Relaxed structures from a DFT study of a Si dangling bond (backed by two Si and one O) near the interface of HfSiO4 on Si(001)

They can include metastable forms and reference structures, such as a clean host or a free molecule. Learned potentials proposed many of the starting structures, and made any amorphous part.

A reaction's end (H5Hf19O88Si123, charge -1), relaxed in HSE06:
235
Lattice="10.8885 0 0 0 10.8885 0 -1.2979 0.0441 32.6726" pbc="T T T"
O 1.259 4.014 0.141
Si 5.477 10.265 0.108
O 9.241 1.484 0.223
O 3.605 6.817 0.158
Si 0.258 5.269 0.505
Si 4.857 5.806 0.473
Si 7.396 8.836 0.582
Si 10.328 0.384 0.747
Si 8.058 2.505 0.743
Si 2.587 7.973 0.742
Si 2.331 2.954 0.806
Si 9.327 4.229 1.751
Si 6.489 6.996 1.758
Si 3.884 9.663 1.787
Si 6.471 1.239 1.924
Si 3.906 4.199 1.974
Si 9.142 9.662 1.957
Si 1.062 1.468 2.053
Si 1.114 6.801 2.077
Si 7.917 5.596 3.084
Si 2.516 0.079 3.227
Si 5.279 2.773 3.24
Si 5.16 8.28 3.236
Si 10.568 8.255 3.237
Si 10.607 2.913 3.303
Si 7.905 0.147 3.397
Si 2.539 5.513 3.401
Si 6.602 4.214 4.539
Si 3.843 1.467 4.599
Si 9.218 6.892 4.584
Si 1.118 9.609 4.567
Si 6.531 9.608 4.647
Si 9.3 1.508 4.672
Si 1.115 4.171 4.692
Si 3.868 6.941 4.676
Si -0.208 0.108 5.954
Si 5.167 0.09 5.978
Si 2.472 2.779 5.998
Si 7.916 2.864 5.973
Si 5.25 5.546 5.956
Si 10.603 5.553 5.966
Si 7.886 8.236 5.985
Si 2.455 8.276 5.983
Si 6.55 1.467 7.3
Si 3.856 4.178 7.293
Si 1.087 6.904 7.315
Si 9.288 9.622 7.284
Si 1.124 1.426 7.373
Si 9.274 4.187 7.358
Si 6.56 6.88 7.379
Si 3.813 9.628 7.358
Si 7.911 0.082 8.636
Si 2.468 5.53 8.637
Si 2.468 0.077 8.743
Si -0.258 2.801 8.7
Si 5.199 2.818 8.662
Si 7.917 5.521 8.737
Si 5.174 8.248 8.708
Si -0.264 8.264 8.665
Si 9.239 1.425 10.03
Si 3.863 1.464 10.036
Si 1.136 4.172 10.022
Si 3.793 6.872 10.045
Si 9.284 6.912 10.049
Si 6.572 9.615 10.034
Si 6.535 4.146 10.071
Si 1.088 9.579 10.064
Si -0.301 0.051 11.377
Si 5.214 0.094 11.383
Si 7.868 2.746 11.421
Si 2.518 2.831 11.382
Si -0.229 5.539 11.366
Si 5.157 5.518 11.405
Si 2.44 8.213 11.433
Si 7.909 8.243 11.417
Si 1.127 1.422 12.62
Si 9.271 4.162 12.652
Si 3.858 9.605 12.708
Si 3.851 4.163 12.826
Si 1.089 6.846 12.822
Si 6.515 6.876 12.754
Si 9.249 9.601 12.8
Si 6.51 1.399 12.851
Si -0.211 2.794 13.912
Si 2.461 0.079 13.992
Si 7.866 5.437 14.028
Si 5.189 8.286 14.128
Si 5.166 2.781 14.238
Si 2.482 5.508 14.197
Si -0.308 8.208 14.156
Si 7.861 10.896 14.209
Si 9.336 1.482 15.273
Si 1.073 4.061 15.41
Si 9.098 6.852 15.419
Si 1.172 9.593 15.382
Si 3.683 1.408 15.502
Si 3.877 6.905 15.524
Si 6.624 4.104 15.562
Si 6.536 9.519 15.684
Si -0.114 0.22 16.575
Si -0.496 5.318 16.557
Si 5.639 5.905 16.689
Si 8.372 2.983 16.78
Si 2.748 8.543 16.804
Si 4.901 10.804 16.819
Si 2.022 2.462 16.881
Si 7.336 7.564 16.88
O 9.37 4.22 17.227
O 0.91 1.289 17.352
O 3.854 9.652 17.516
H 9.993 10.358 17.587
O 0.313 6.199 17.651
O 5.349 0.822 18.115
O 8.217 2.053 18.082
H 5.251 5.549 18.076
O 2.088 8.204 18.264
O 2.372 2.979 18.371
O 7.634 7.534 18.493
Hf 0.583 7.162 19.291
O 3.143 0.631 19.62
Si 4.774 0.984 19.61
O -0.34 0.427 19.822
O 9.909 8.539 19.765
Hf 8.817 1.701 19.944
Hf 3.193 9.399 19.875
Hf 1.514 2.087 19.975
O 9.812 5.865 19.996
O -0.131 3.234 20.138
O 4.138 7.711 20.093
O 5.076 2.425 20.245
O 7.483 0.369 20.292
O 4.33 5.021 20.255
O 1.941 6.228 20.288
O 1.261 9.203 20.309
O 8.313 3.62 20.422
Hf 8.236 7.263 20.36
Si -0.239 9.824 20.494
O 5.185 10.512 20.46
Si 9.701 4.367 20.7
Si 3.501 6.342 20.723
Si 4.23 3.599 21.02
O 2.689 3.157 21.092
O 7.597 8.964 21.262
Si 6.609 10.33 21.43
O 7.046 6.198 21.656
O 1.367 0.928 21.872
O 3.147 9.737 22.038
O 9.302 1.628 22.095
O -0.628 9.878 22.052
O 9.926 4.697 22.276
O 3.584 6.538 22.302
O 9.281 7.328 22.344
O 4.882 3.85 22.513
O 6.897 0.532 22.646
O 5.728 9.206 22.576
Si 2.638 0.269 22.704
O 3.799 1.325 22.923
Si 7.998 1.634 23.117
Si 9.64 5.995 23.207
Hf 7.333 7.972 23.186
Hf -0.211 0.367 23.309
Hf 6.532 5.005 23.342
Hf 4.115 8.164 23.297
O 7.313 3.07 23.364
O 5.718 6.928 23.873
O 8.236 5.865 24.048
O 0.04 6.115 24.142
O 2.089 7.915 24.05
O 1.808 10.857 24.075
Hf 4.544 2.64 24.219
O 8.884 0.967 24.345
O 7.829 9.103 24.654
Si 1.305 6.756 24.894
O -0.274 10.004 24.94
O 5.612 1.241 25.041
O 3.979 9.222 25.083
O 5.607 4.319 25.179
O 2.971 3.067 25.322
O 2.377 5.604 25.285
Hf 1.693 9.379 25.698
Hf 8.83 10.288 25.811
Si 2.478 4.306 26.247
O 0.85 7.648 26.157
Si 5.849 1.009 26.601
Si 4.494 9.178 26.619
O 7.398 0.631 26.922
O 9.799 1.106 26.98
O 1.029 4.15 26.97
O 5.592 8.037 26.951
O 5.019 10.621 27.094
Hf 5.675 4.322 27.247
O 1.175 10.58 27.201
O 5.536 2.391 27.336
O 3.089 8.954 27.376
O 8.949 9.138 27.413
O 3.545 4.497 27.475
O 7.6 4.581 27.754
Si 0.17 0.688 27.853
O 1.093 1.905 28.474
Si 5.753 7.538 28.514
O 5.167 6.023 28.586
Hf 8.358 1.026 28.705
Hf 0.573 3.991 28.825
O 9.541 3.109 28.927
O 7.325 7.606 28.901
Si 8.404 8.829 28.9
Si 8.617 4.496 29.01
O -0.955 5.507 29.065
O -0.647 0.197 29.194
O 3.421 0.641 29.196
O 4.832 8.448 29.433
O 7.751 10.198 29.446
O 5.239 3.737 29.598
Hf 3.189 9.529 29.571
Si 2.24 1.571 29.691
O 1.582 5.613 29.661
O 1.377 8.662 29.734
O 7.152 2.008 29.834
Hf 3.647 4.938 29.751
O 2.396 3.197 29.934
O 9.661 8.428 29.882
O 7.702 4.481 30.352
Hf 0.113 6.967 30.369
Si 6.532 3.329 30.499
O 1.439 0.64 30.745
Hf 0.102 10.036 30.809
O 3.451 9.51 31.501
O 3.94 5.376 31.611
O -0.984 6.097 31.747
O 6.097 3.162 32.03
O 0.447 8.384 32.034
H 6.683 8.396 31.971
H 4.36 0.727 32.083
O -1.143 10.741 32.089
H 1.739 2.316 32.376

A reaction's end (H5Hf19O88Si123, charge -1), relaxed in HSE06:
235
Lattice="10.8885 0 0 0 10.8885 0 -1.2979 0.0441 32.6726" pbc="T T T"
O 1.109 3.93 0.09
O 3.576 6.791 0.106
O 9.256 1.426 0.183
Si 2.31 2.767 0.389
Si 0.227 5.229 0.476
Si 4.783 5.715 0.479
Si 5.631 10.216 0.49
Si 10.379 0.363 0.737
Si 8.121 2.501 0.658
Si 7.427 8.626 0.677
Si 2.55 7.909 0.757
Si 6.482 1.229 1.776
Si 3.728 4.039 1.827
Si 9.318 4.191 1.765
Si 6.421 6.845 1.816
Si 3.836 9.518 1.884
Si 9.192 9.574 1.904
Si 1.112 1.489 1.99
Si 1.091 6.718 2.084
Si 5.153 2.686 3.117
Si 7.865 5.48 3.11
Si 2.441 0.012 3.212
Si 10.549 8.169 3.238
Si 7.853 0.023 3.293
Si 10.594 2.831 3.276
Si 5.116 8.136 3.3
Si 2.512 5.39 3.358
Si 6.53 4.066 4.487
Si 3.8 1.375 4.562
Si 9.227 1.431 4.596
Si 9.179 6.81 4.573
Si 1.077 9.53 4.563
Si 6.494 9.527 4.626
Si 1.074 4.097 4.676
Si 3.799 6.804 4.69
Si 10.606 0.031 5.91
Si 7.862 2.761 5.942
Si 5.203 5.417 5.935
Si 5.134 0.02 5.955
Si 2.438 2.702 5.969
Si 10.57 5.479 5.955
Si 2.414 8.191 5.976
Si 7.856 8.163 5.968
Si 1.069 1.351 7.327
Si 6.509 1.387 7.294
Si 3.811 4.084 7.293
Si 9.227 4.106 7.322
Si 1.044 6.832 7.313
Si 6.518 6.789 7.338
Si 3.779 9.552 7.334
Si 9.246 9.55 7.274
Si 7.875 0.011 8.63
Si 2.434 5.459 8.627
Si -0.294 2.733 8.67
Si 5.163 2.741 8.661
Si 7.883 5.45 8.709
Si -0.299 8.199 8.659
Si 5.143 8.17 8.678
Si 2.424 10.899 8.707
Si 3.816 1.393 10.021
Si 9.209 1.364 10.013
Si 1.097 4.104 10.005
Si 3.763 6.808 10.029
Si 9.246 6.845 10.033
Si 1.056 9.521 10.049
Si 6.535 9.54 10.018
Si 6.503 4.085 10.055
Si 5.178 0.029 11.365
Si 7.843 2.693 11.405
Si 2.486 2.775 11.37
Si -0.258 5.48 11.351
Si 5.134 5.465 11.392
Si 2.415 8.159 11.417
Si 7.88 8.183 11.406
Si -0.325 10.889 11.364
Si 1.097 1.374 12.616
Si 9.242 4.11 12.644
Si 6.489 6.825 12.749
Si 3.828 9.551 12.7
Si 6.48 1.346 12.828
Si 3.825 4.116 12.812
Si 1.063 6.794 12.805
Si 9.224 9.551 12.784
Si -0.236 2.753 13.911
Si 2.441 0.037 13.984
Si 7.85 5.396 14.024
Si -0.326 8.164 14.14
Si 5.166 8.242 14.123
Si 5.15 2.741 14.222
Si 2.466 5.471 14.187
Si 7.837 10.855 14.192
Si 9.305 1.443 15.269
Si 1.052 4.033 15.4
Si 9.083 6.818 15.412
Si 1.151 9.553 15.37
Si 3.666 1.378 15.488
Si 3.857 6.872 15.528
Si 6.605 4.069 15.556
Si 6.514 9.486 15.672
Si -0.135 0.182 16.561
Si -0.501 5.3 16.561
Si 5.627 5.874 16.687
Si 8.359 2.96 16.779
Si 2.735 8.528 16.805
Si 4.891 10.788 16.812
Si 2.002 2.432 16.863
Si 7.324 7.538 16.877
O 9.361 4.197 17.216
O 0.896 1.255 17.313
O 3.839 9.644 17.51
H 9.987 10.331 17.593
O 0.305 6.176 17.662
O 5.348 0.81 18.104
O 8.216 2.051 18.095
H 5.243 5.512 18.074
O 2.071 8.207 18.264
O 2.346 2.956 18.354
O 7.639 7.531 18.488
Hf 0.587 7.163 19.293
O 3.157 0.648 19.623
Si 4.788 1.001 19.603
O -0.315 0.448 19.829
O 9.924 8.56 19.766
Hf 3.199 9.421 19.888
Hf 8.839 1.723 19.954
Hf 1.527 2.106 19.995
O 9.816 5.886 20.008
O 4.152 7.736 20.066
O 5.091 2.451 20.22
O -0.109 3.263 20.157
O 7.504 0.396 20.302
O 4.345 5.053 20.256
O 1.956 6.255 20.303
O 1.277 9.219 20.325
O 8.334 3.639 20.443
Hf 8.243 7.292 20.361
Si -0.222 9.842 20.5
O 5.204 10.543 20.471
Si 9.719 4.391 20.722
Si 3.521 6.378 20.724
Si 4.257 3.625 21.011
O 2.717 3.182 21.089
O 7.599 8.992 21.266
Si 6.625 10.367 21.443
O 7.061 6.233 21.659
O 1.393 0.953 21.889
O 9.336 1.652 22.102
O 3.174 9.77 22.052
O -0.61 9.904 22.058
O 9.959 4.738 22.294
O 3.623 6.599 22.299
O 9.297 7.365 22.339
O 4.916 3.878 22.501
O 5.745 9.252 22.605
Si 2.668 0.3 22.721
O 6.926 0.571 22.654
O 3.826 1.362 22.937
Si 8.032 1.669 23.124
Si 9.664 6.044 23.215
Hf 7.355 8.011 23.195
Hf -0.181 0.385 23.32
Hf 6.565 5.037 23.342
Hf 4.139 8.202 23.335
O 7.364 3.116 23.361
O 5.745 6.971 23.889
O 2.1 7.986 24.038
O 8.259 5.912 24.053
O 1.846 10.896 24.099
Hf 4.566 2.696 24.216
O 0.051 6.195 24.165
O 8.918 0.998 24.351
O 7.867 9.14 24.658
Si 1.343 6.819 24.887
O 5.683 1.329 25.02
O -0.236 10.029 24.955
O 5.633 4.385 25.163
O 2.422 5.655 25.223
O 3.98 9.217 25.167
O 3.006 3.121 25.339
Hf 1.749 9.431 25.744
Hf 8.868 10.322 25.819
Si 2.527 4.39 26.229
O 0.95 7.681 26.194
Si 5.917 1.108 26.581
Si 4.519 9.282 26.701
O 7.448 0.684 26.921
O -1.058 1.162 26.98
O 1.084 4.26 26.965
O 5.635 8.173 27.072
O 5.06 10.744 27.066
Hf 5.716 4.434 27.239
O 1.175 10.622 27.221
O 5.635 2.505 27.302
O 3.607 4.626 27.438
O 8.975 9.171 27.421
O 3.139 9.125 27.506
O 7.638 4.726 27.739
Si 0.204 0.765 27.86
O 1.131 1.994 28.433
Si 5.78 7.664 28.632
Hf 8.406 1.101 28.697
O 5.183 6.153 28.652
Hf 0.609 4.079 28.813
O 9.569 3.204 28.882
Si 8.468 8.893 28.923
Si 8.66 4.599 28.987
O 7.363 7.697 29.004
O 3.565 0.842 29.074
O -0.908 5.599 29.072
O -0.601 0.302 29.218
O 7.833 10.271 29.469
Si 2.336 1.684 29.602
O 5.279 3.834 29.554
O 4.873 8.577 29.576
Hf 3.679 5.046 29.739
O 1.618 5.703 29.669
Hf 3.316 9.793 29.725
O 7.178 2.089 29.79
O 2.433 3.312 29.841
O -1.1 8.503 29.843
O 1.594 8.75 29.942
O 7.743 4.563 30.327
Si 6.572 3.417 30.445
Hf 0.176 7.013 30.433
O 1.625 0.577 30.566
Hf 0.176 10.086 30.782
H 4.043 1.95 31.635
O 3.957 5.374 31.617
O 3.859 10.203 31.607
O -0.964 6.129 31.753
H 3.384 2.148 31.938
O 6.165 3.211 31.98
H 6.548 8.275 31.977
O 0.417 8.424 32.086
O -1.067 10.767 32.073
